Simulation summary

r2SCAN+rVV10 gives the (10-1) surface of PdTe5 in P2/m (ending in half a plane of Te over Te and PdTe2) a work function of 4.8 eV.
DFT (r2SCAN) gives a (100) slab of Pd8In2Se in P4/mmm (terminated by Pd3In2 over Pd5Se) a work function of 4.3 eV.
DFT (r2SCAN) predicts that the (0001) surface of Ti2GeC MAX phase in P63/mmc (ending in Ge over Ti) has a work function of 5.5 eV.
DFT (r2SCAN) gives a (001) slab of La4Pd10In21 in C2/m (terminated by 2 In over La) a work function of 3.8 eV.
DFT (r2SCAN) predicts that a (100) slab of BaAuGa in P2_13 (terminated by Au over Ba) has a work function of 2.8 eV.
DFT (r2SCAN) predicts that a (101) slab of Sc6MgIn in P4/mmm (terminated by ScMg over 2 Sc) has a work function of 3.2 eV.
DFT (r2SCAN) gives a (001) slab of Y2IrPtSi4 in Amm2 (terminated by Y over Si) a work function of 2.4 eV.
DFT (r2SCAN) predicts that a (111) slab of TmZn in Pm-3m (terminated by Tm over Zn) has a work function of 2.6 eV.
DFT (r2SCAN) predicts that a (001) slab of Ba2Pt2Ag in Immm (terminated by Ba over Pt2Ag) has a work function of 1.9 eV.
DFT (r2SCAN) predicts that the (110) surface of Zr2S in Pnnm (ending in Zr over Zr and S) has a work function of 3.2 eV.
r2SCAN+rVV10 predicts that a (112) slab of AgCu2SbTe4 in I-42m (terminated by 2 Te over 2 Te and AgCu2Sb) has a work function of 5.5 eV.
DFT (r2SCAN) gives a (101) slab of T2-molybdenum borosilicide (terminated by B over Mo) a work function of 4.5 eV.
r2SCAN+rVV10 predicts that a (20-1) slab of La4B4Br5 in C2/m (terminated by Br over Br, Br, La and La) has a work function of 4.0 eV.
DFT (r2SCAN) gives a (100) slab of CuAu-I-type MnPd (terminated by Mn over Pd) a work function of 3.0 eV.
DFT (r2SCAN) predicts that the (100) surface of Ba5SrMg4 in P4/mmm (ending in Sr (out of SrMg4) over 5 Ba) has a work function of 2.5 eV.
DFT (r2SCAN) gives a (0001) slab of Fe3Co4Ge2 in P-3m1 (terminated by Ge over Co and Fe) a work function of 4.9 eV.
DFT (r2SCAN) gives a (110) slab of Nb5Ga3 in I4/mcm (terminated by 2 Nb over Ga) a work function of 3.9 eV.
DFT (r2SCAN) predicts that a (001) slab of cobalt monogermanide in Pnma (terminated by Ge over Co) has a work function of 4.7 eV.
DFT (r2SCAN) gives a (10-11) slab of Y6VO12 in R-3 (terminated by O over Y) a work function of 5.0 eV.
DFT (r2SCAN) predicts that a (010) slab of Pt2NiGe in Fmmm (terminated by half a layer of Pt over Ni) has a work function of 5.1 eV.
DFT (r2SCAN) predicts that a (100) slab of Heusler DyPd2Sn (terminated by DySn over 2 Pd) has a work function of 3.4 eV.
DFT (r2SCAN) predicts that the (011) surface of Li2BaSi in Pmmn (ending in LiBa over Si) has a work function of 1.8 eV.
DFT (r2SCAN) gives a (110) slab of Mn5GaSe8 in F-43m (terminated by MnSe2 over MnSe2) a work function of 5.5 eV.
DFT (r2SCAN) gives a (111) slab of Sc4GeAs2Se in P2/m (terminated by Sc4GeAs2Se over Sc4GeAs2Se) a work function of 4.2 eV.